Relaxed structures from a DFT study of interstitial H in amorphous Ga-Zn oxide (Ga:Zn = 1:5)

They can include metastable forms and reference structures, such as a clean host or a free molecule. Learned potentials proposed many of the starting structures, and made any amorphous part.

A periodic cell (Ga12HO78Zn60, charge +1), relaxed in r2SCAN:
151
Lattice="12.4306 0 0 0 12.4306 0 0 0 12.4306" pbc="T T T"
O 4.722 3.146 0.231
O 10.947 1.357 0.362
Zn 5.19 5.116 0.644
Ga 7.84 7.568 0.696
Zn 5.797 1.59 0.781
O 9.437 6.649 0.766
Zn 3.112 2.353 0.918
O 5.498 10.465 0.947
Ga 3.852 11.253 1.045
Zn 0.353 1.525 1.081
Zn 10.032 2.926 1.089
O 0.866 9.126 1.25
Zn 11.405 8.559 1.384
O 4.126 0.637 1.46
O 10.145 10.072 1.458
Zn 10.409 12.133 1.484
O 4.007 7.71 2
O 1.629 2.707 2.06
O 11.218 4.177 2.213
O 7.39 8.512 2.205
O 12.305 12.401 2.153
Zn 10.378 5.962 2.31
Zn 5.425 9.041 2.302
Zn 0.884 10.776 2.25
O 8.629 12.072 2.287
Zn 2.391 8.647 2.44
Zn 0.722 4.379 2.496
O 4.93 4.981 2.484
O 2.883 10.689 2.539
O 6.271 1.826 2.739
Zn 8.6 10.199 2.742
O 9.002 2.602 2.76
O 1.851 5.866 2.824
Ga 3.676 6.209 3.022
Ga 7.973 1.098 3.127
O 11.358 7.58 3.09
Zn 4.73 0.72 3.256
Zn 5.589 3.537 3.517
O 8.993 5.979 3.742
Zn 8.022 7.634 3.826
Zn 8.581 4.079 3.904
Zn 0.577 6.916 3.913
Zn 2.092 2.417 3.998
Zn 11.096 2.927 3.997
Ga 12.336 0.049 4.064
O 5.237 9.681 4.102
O 12.35 10.595 4.078
Zn 10.94 9.214 4.305
O 1.6 0.627 4.424
O 0.543 3.564 4.444
O 1.892 8.269 4.361
Zn 3.718 10.771 4.446
O 10.863 1.026 4.463
O 3.904 3.069 4.546
O 9.017 9.252 4.504
O 4.185 6.449 4.806
O 7.803 0.46 4.895
O 6.907 3.981 4.907
O 4.76 0.129 4.998
Zn 5.205 8.172 5.202
O 10.091 3.993 5.297
Zn 10.27 5.929 5.273
O 7.023 7.46 5.545
Zn 1.004 9.595 5.534
O 12.211 6.162 5.645
Zn 4.07 4.707 5.705
Zn 9.554 0.538 5.78
Zn 7.071 5.64 5.891
Ga 6.367 0.07 5.973
Zn 4.371 1.944 6.049
Ga 0.677 4.519 5.995
Zn 2.662 7.186 5.979
O 2.556 10.738 5.974
Zn 1.834 0.074 6.288
O 11.53 9.292 6.269
Zn 8.602 8.484 6.371
Zn 7.647 2.993 6.518
O 2.297 5.229 6.463
O 9.746 6.97 6.845
O 6.137 1.763 6.882
O 12.42 0 6.964
O 9.239 2.021 7.015
O 4.453 8.236 7.014
O 2.832 1.549 7.066
Zn 10.529 3.445 7.127
Zn 11.667 7.563 7.111
Zn 11.236 10.979 7.062
O 1.624 8.329 7.202
O 6.266 11.314 7.326
O 0.121 3.462 7.446
O 4.749 4.493 7.517
O 7.799 4.782 7.463
Zn 3.17 9.638 7.451
O 9.467 11.655 7.462
Zn 5.992 8.105 8.019
Zn 0.008 1.487 8.153
O 7.829 8.867 8.181
Zn 3.065 4.835 8.322
Zn 7.882 10.797 8.252
Zn 9.282 5.794 8.351
Zn 9.472 0.885 8.573
Zn 6.255 4.968 8.642
Ga 3.16 1.532 8.827
Zn 6.196 1.897 8.842
O 10.498 4.394 8.837
Zn 1.383 7.669 8.943
Zn 0.025 4.923 8.999
O 11.905 7.079 8.996
Zn 5.17 11.492 8.973
O 3.492 10.54 9.095
O 1.822 5.785 9.356
O 6.448 6.778 9.371
O 4.691 0.872 9.483
O 1.469 1.078 9.505
O 7.91 1.291 9.623
O 11.025 1.429 9.586
O 2.97 3.221 9.728
Zn 8.019 7.941 9.923
O 6.229 3.555 10.014
O 6.765 11.089 10.153
O 9.412 6.585 10.26
Zn 10.615 3.182 10.393
Ga 1.403 2.631 10.632
O 0.053 3.783 10.728
Ga 11.179 7.131 10.701
O 1.912 8.418 10.722
Ga 3.37 9.59 10.661
Zn 4.472 3.776 10.833
O 4.941 8.737 10.914
Zn 5.365 6.89 10.999
Ga 7.792 12.401 10.965
Zn 11.107 0.173 11.116
Zn 7.662 2.76 11.073
Zn 1.73 12.244 11.09
Zn 2.145 6.392 11.227
O 9.418 11.605 11.182
O 0.092 11.35 11.339
O 3.95 5.65 11.535
H 0.035 5.235 11.565
O 0.108 6.211 11.713
O 11.179 8.662 11.686
O 7.934 8.813 11.713
Zn 0.561 9.551 11.746
Zn 6.255 9.934 11.692
O 9.253 3.637 11.77
Zn 8.727 5.475 11.773
O 2.998 10.98 11.864
Zn 9.643 9.879 11.969
O 1.777 1.578 12.089
O 7.305 1.204 12.224
O 6.789 6.176 12.366

A periodic cell (Ga12HO78Zn60, charge +1), relaxed in HSE06:
151
Lattice="12.4306 0 0 0 12.4306 0 0 0 12.4306" pbc="T T T"
O 4.718 3.143 0.233
O 10.95 1.351 0.366
Zn 5.18 5.114 0.65
Ga 7.838 7.564 0.693
Zn 5.8 1.597 0.781
O 9.429 6.646 0.763
Zn 3.114 2.325 0.915
O 5.493 10.462 0.95
Ga 3.855 11.249 1.043
Zn 0.356 1.514 1.083
Zn 10.033 2.925 1.081
O 0.862 9.146 1.252
Zn 11.407 8.577 1.388
O 4.137 0.626 1.46
O 10.138 10.079 1.454
Zn 10.406 12.136 1.495
O 3.999 7.706 2.002
O 1.634 2.7 2.059
O 11.22 4.178 2.206
O 7.388 8.502 2.198
O 12.303 12.401 2.163
Zn 10.381 5.968 2.301
Zn 5.422 9.037 2.303
Zn 0.894 10.783 2.275
O 8.628 12.076 2.303
Zn 2.39 8.65 2.435
Zn 0.728 4.369 2.486
O 4.914 4.981 2.487
O 2.89 10.69 2.537
O 6.281 1.834 2.736
Zn 8.595 10.197 2.739
O 9.003 2.604 2.753
O 1.843 5.868 2.814
Ga 3.665 6.21 3.023
Ga 7.98 1.107 3.131
O 11.358 7.587 3.084
Zn 4.767 0.711 3.248
Zn 5.585 3.543 3.523
O 9.004 5.982 3.736
Zn 8.033 7.636 3.819
Zn 8.594 4.083 3.896
Zn 0.573 6.917 3.906
Zn 2.087 2.418 3.998
Zn 11.103 2.932 4.002
Ga 12.333 0.051 4.07
O 5.234 9.662 4.103
O 12.346 10.603 4.089
Zn 10.943 9.216 4.318
O 1.589 0.634 4.432
O 0.547 3.573 4.442
O 1.883 8.269 4.357
O 10.87 1.031 4.473
O 9.02 9.254 4.501
Zn 3.728 10.759 4.454
O 3.907 3.066 4.553
O 4.171 6.444 4.802
O 7.802 0.473 4.897
O 6.921 3.984 4.895
O 4.78 0.121 4.991
Zn 5.21 8.154 5.207
O 10.094 3.996 5.297
Zn 10.273 5.928 5.269
O 7.029 7.448 5.53
Zn 1.011 9.595 5.538
O 12.211 6.163 5.643
Zn 4.05 4.708 5.709
Zn 9.551 0.548 5.783
Zn 7.087 5.633 5.888
Ga 6.374 0.08 5.979
Zn 4.367 1.92 6.039
Ga 0.671 4.522 5.992
Zn 2.655 7.189 5.979
O 2.56 10.739 5.975
Zn 1.829 0.071 6.288
O 11.54 9.298 6.277
Zn 8.589 8.47 6.368
Zn 7.644 2.997 6.513
O 2.284 5.231 6.464
O 9.745 6.968 6.838
O 6.136 1.769 6.881
O 9.238 2.028 7.017
O 4.461 8.242 7.012
O 12.424 12.423 6.979
O 2.838 1.54 7.07
Zn 10.528 3.448 7.127
Zn 11.659 7.565 7.107
Zn 11.24 10.974 7.093
O 1.633 8.332 7.211
O 6.275 11.335 7.333
O 0.117 3.466 7.437
O 4.744 4.521 7.516
O 7.797 4.784 7.467
Zn 3.172 9.637 7.45
O 9.471 11.656 7.468
Zn 5.983 8.105 8.036
Zn 0.013 1.479 8.163
O 7.824 8.867 8.18
Zn 3.054 4.837 8.316
Zn 9.287 5.794 8.349
Zn 7.882 10.794 8.25
Zn 9.469 0.891 8.57
Zn 6.253 4.967 8.643
Ga 3.16 1.543 8.825
Zn 6.194 1.892 8.844
O 10.504 4.401 8.834
Zn 1.37 7.673 8.948
Zn 0.028 4.922 8.999
O 11.897 7.092 8.994
Zn 5.173 11.498 8.982
O 3.511 10.521 9.1
O 1.818 5.791 9.356
O 6.44 6.778 9.378
O 4.683 0.876 9.477
O 1.478 1.088 9.507
O 7.907 1.28 9.62
O 11.022 1.432 9.584
O 2.97 3.222 9.731
Zn 8.013 7.937 9.925
O 6.229 3.552 10.01
O 6.761 11.091 10.166
O 9.413 6.589 10.258
Zn 10.625 3.19 10.386
Ga 1.409 2.631 10.632
O 0.062 3.781 10.727
Ga 11.176 7.136 10.695
O 1.914 8.422 10.723
Ga 3.371 9.588 10.667
Zn 4.476 3.772 10.838
O 4.931 8.731 10.934
Zn 5.367 6.888 11.013
Ga 7.793 12.398 10.963
Zn 11.102 0.169 11.112
Zn 7.664 2.748 11.066
Zn 1.73 12.242 11.087
Zn 2.145 6.396 11.222
O 9.415 11.601 11.175
O 0.094 11.348 11.303
H 0.029 5.23 11.542
O 3.95 5.645 11.536
O 0.096 6.202 11.697
O 11.177 8.661 11.681
O 7.931 8.808 11.715
Zn 0.555 9.555 11.745
Zn 6.25 9.927 11.695
O 9.25 3.637 11.759
Zn 8.73 5.476 11.773
O 3.002 10.98 11.864
Zn 9.64 9.877 11.968
O 1.773 1.578 12.085
O 7.295 1.197 12.211
O 6.788 6.174 12.374
